At the optB86b-vdW level, rhombohedral VS2 [R-3m] (on the lattice of NbS2) shows a magnetization M of 0.3 Bohr magnetons per atom. At the DFT-LDA level, trigonal Ca2Al2S2Se3 [P-3m1] shows a volume per atom of 24 Å³/atom. At the GGA-PBEsol level, hexagonal V3Zn4 [P6/mmm] shows a volume per atom of 14 Å³/atom. According to GGA-PBEsol, MgCdZnS3 [P3m1] has an incompressibility of 64 GPa. At the GAM level, tetragonal NaBe4As3 [P4/mmm] (remark: without LO-TO splitting) shows an ω_max(Γ) of 558 cm⁻¹. According to r²SCAN, tetragonal Be2ZnHgS4 [P-42m] has a reciprocal of the direction-averaged inverse hole effective mass of 0.440 m₀. At the HSE level, cubic K2NaZnF6 [Fm-3m] shows a volume per atom of 15 Å³/atom. According to HSE, orthorhombic InBPSb [Pmm2] has a calculated bandgap energy of 0.0 eV. At the GGA-PBEsol level, orthorhombic Sr2CdSb2 [Cmc21] shows an enthalpy of formation of -0.9 eV per atom. According to r²SCAN+D3(BJ), 1T-TaSe2 [P-3m1] (-1% uniaxial strain along [1-100]) has a lattice parameter a of 3.458 Å, a c-axis length of 6.292 Å, a crystal density of 8.587 g/cc, an average nearest-neighbor distance of 2.584 Å, a minimum first-shell distance around Ta of 2.584 Å and a longest Ta–neighbour distance in the first coordination sphere of 2.589 Å. In the lab, unstrained TaSe2 (1T, P-3m1) shows a = 3.477, c = 6.272 Å and a density of 8.569 g/cm³. At the PET-MAD-S 1.6 (machine-learned potential) level, cubic Mg2PtAg [Fm-3m] shows a volume per atom of 17 Å³/atom. According to SevenNet-0 (machine-learned potential), orthorhombic TaRh2B4 [Immm] (-1.5% uniaxial strain along [001]) (remark: doubtful: it relaxed to a cell whose proportions differ from the given one's by over 8%) has an E(ε) − E(0) of 1.269 meV/atom and a uniaxial stress (+ tensile, − compressive) of -2.852 GPa. At the MACE-MPA-0 (machine-learned potential) level, Ba3In2O6 [I4/mmm] (-2% biaxial strain in the (110) plane) shows an E(ε) − E(0) of 8.191 meV/atom and a mean in-plane stress σ∥ (positive = tensile) of -3.759 GPa. According to CHGNet 0.3.0+D3(BJ) (machine-learned potential), Sc3Al2N5 [R-3m] (+2% biaxial strain in the (0001) plane) has a min. optical phonon freq. at Γ (imag. as negative) of 101.0 cm⁻¹. According to GGA-PBEsol, tetragonal Cd4SnSe5 [I4/mmm] (-2% uniaxial strain along [110]) has a min. optical phonon freq. at Γ (imag. as negative) of 30.70 cm⁻¹. At the r²SCAN level, triclinic TaNbAs2P2 [P1] shows a mean separation ⟨d⟩ between phosphorus and its 6 closest neighbors of 2.662 Å. According to GW (G₀W₀@r²SCAN), orthorhombic Ga2AlAs3 [Cmc21] has a calculated bandgap energy of 1.8 eV. According to GGA-PBEsol, monoclinic CdCu2GeTeSe3 [Cm] has an enthalpy of formation of -0.3 eV per atom. At the r²SCAN level, tetragonal Y2Al [I4/mcm] (on the lattice of Y2Ga) shows a product of resistivity and electron mean free path along the c direction of 12.62 10⁻¹⁶ Ω m². At the DD-RSH-CAM level, orthorhombic InSe [Pnnm] shows a calculated bandgap energy of 1.6 eV. Experimentally, InSe (γ) has a band gap of 1.25 eV (direct, bulk). According to MACE-MPA-0 (machine-learned potential), tetragonal TaCoGe [P4/nmm] has an incompressibility of 196 GPa. According to PBEsol+DMFT, trigonal Rh2Ga2Ge [P-3m1] has a largest local d moment surviving at long times in the paramagnet of 0.065 μB, a largest instantaneous d-shell moment m_inst of 1.167 μB and a quasiparticle mass renormalisation of 1.062. At the GGA-PBEsol level, rhombohedral ScAgSeTe [R-3m] shows a min. optical phonon freq. at Γ (imag. as negative) of 56.04 cm⁻¹. According to r²SCAN, monoclinic In3Al2SbSe6 [C2/m] has a volume per atom of 25 Å³/atom. At the DFT-LDA level, monoclinic GaAlS2Se [Cm] shows a reciprocal of the direction-averaged inverse hole effective mass of 0.932 m₀. At the PET-MAD-S 1.6+D3(BJ) (machine-learned potential) level, hexagonal Fr3OI [P63/mmc] shows an incompressibility of 10 GPa. According to r²SCAN, cubic CrRu [Pm-3m] has a volume per atom of 13 Å³/atom. According to r²SCAN, tetragonal AlNb2GaSb2 [P-4m2] (remark: without LO-TO splitting) has an ω_max(Γ) of 294 cm⁻¹. At the PET-OMAD-S (machine-learned potential) level, trigonal BaCa2Bi2 [P-3m1] shows an elastic stiffness c44 of 22.06 GPa, a VRH Poisson's ratio of 0.269, a polycrystalline P-wave velocity of 2.963 km s⁻¹, a S-wave velocity of the polycrystalline material of 1.667 km s⁻¹ and a θD from the mean sound velocity of 162.3 K. At the HSE06+D3(BJ) level, monoclinic Hf2PtSe3STe2 [Cm] (+2% biaxial strain in the (001) plane) shows a calculated minimum direct energy gap of 1.172 eV. At the GGA-PBEsol level, trigonal La2In2Si3Ge [P3m1] shows a polycrystalline P-wave velocity of 4.325 km s⁻¹, a S-wave velocity of the polycrystalline material of 2.279 km s⁻¹ and a θD from the mean sound velocity of 265.6 K. According to HSE03, hexagonal ScAl2 [P6/mmm] has a min. optical phonon freq. at Γ (imag. as negative) of 147.1 cm⁻¹.